Formula; Space group; System; Functional; Remark; Result
rhombohedral LaAlO3; -; iron-for-aluminum substitution, most stable geometry for each charge state; HSE06 hybrid DFT; "rough, as the host's stress is far from linear; the spin is unsure; the supercell may bias an open shell's anisotropy; a doubtful electronic state; it may have changed its form; not checked against measurements"; ε(+1/0) − E_VBM at -2% biaxial (001) strain 1.273 eV
HfZrO4; Pc; F on O's site next to La on Hf's site, an ordered alloy, in its lowest form at each charge; HSE06 hybrid DFT; "the supercell may bias an open shell's anisotropy; a charge isn't stable at this strain; not checked against measurements"; "ε(-1/-2) − E_VBM at -2% biaxial (001) strain 5.201 eV; defect level E(-1/-2) − E_v, uniaxially stressed along [100] to +1% strain 5.295 eV"